First-principles data

r²SCAN+rVV10 run on Br-adsorbed RuAl(110) (θ = 16.0 Br/nm², initially adsorbate-free surface), surface area of 1.00 nm² per cell (remark: a rebuilt layer, which a real surface needn't reach; from a provisional projection; r2SCAN+rVV10's magnetism here may be an artefact) finished: initial-state average ICOHP of the back bonds to Al left unbroken, for surface Ru that gains 2 added Br neighbors = -1.93 eV, post-modification mean ICOHP of surviving back bonds to Al at surface Ru bonded to 2 added Br = -1.76 eV